We ran dielectric-dependent PBE0 on a-Hf₀.₈Mg₀.₂O₁.₈ on GaN (remark: a learned potential made the glass) and found that its computed insulator gap is 6.19 eV.

When a film of cubic CdS(111)A on orthorhombic Ag₂BaSnS₄(100) is calculated with r²SCAN+rVV10 with HSE06 band edges, the valence offset (film less substrate) is -1.42 eV and the conduction offset (film less substrate) is -0.629 eV.

We ran HSE06 with spin–orbit coupling on In₀.₀₆₂₅Al₀.₁₂₅Ga₀.₈₁₂₅As₀.₃₁₂₅Sb₀.₆₈₇₅/InAs, (001) orientation, at the in-plane lattice constant of InAs and found that its electron barrier from the first layer into the second is -0.690 eV, its hole barrier from the first layer into the second is 0.442 eV, its computed first layer's gap is 0.547 eV and its computed second layer's gap is 0.300 eV.

When bcc V(110)/spinel MgSc₂S₄(100), fit 2 is calculated with r²SCAN+rVV10, the shortest distance across is 2.29 Å and the interface dipole is -0.340 eV.

We ran r²SCAN+rVV10 with HSE06 band edges on a film of cubic Xe(100) on orthorhombic BaCeO₃(010) and found that its valence offset (film less substrate) is -2.75 eV and its conduction offset (film less substrate) is 0.323 eV.

When tetragonal MnF₂(110)/cubic Si(111), fit 4 is calculated with r²SCAN+rVV10, the shortest distance across is 1.74 Å.

When the 2D heterostructure GeI₂/HgI₂ is calculated with HSE06 with r²SCAN's spin-orbit shift, the computed lower sheet's gap is 2.56 eV and the computed upper sheet's gap is 2.66 eV.

When bilayer Zr5As2Te4 is calculated with r²SCAN+rVV10 (remark: this method failed a lab check: work of separation), the work of separation is 0.382 J/m².

When Fm-3m Al(111) on Pnma Ca2Si(001) is calculated with r²SCAN+rVV10 with HSE06 band edges (remark: this method failed a lab check: a barrier's change between two metals on one substrate), the electron barrier is 0.525 eV and the hole barrier is 0.152 eV.

We ran r²SCAN+rVV10 with HSE06 band edges on fcc Au(110)/hexagonal CaIn₂P₂(101̄0) (remark: this method failed a lab check: a barrier's change between two metals on one substrate) and found that its electron barrier is 1.46 eV and its hole barrier is -0.322 eV.

When the 2D heterostructure LaOBr/SnS is calculated with r²SCAN+rVV10 with HSE06 band edges (remark: this method failed a lab check: barrier for holes), the hole barrier from the lower sheet into the upper is 2.88 eV.

We ran r²SCAN+rVV10 on the 2D heterostructure MoTeSe/MoₓW₁₋ₓSe₂ (x = 0.25) and found that its binding energy is 17.5 meV/Å², its spacing is 3.52 Å and its interface dipole is 0.0605 eV.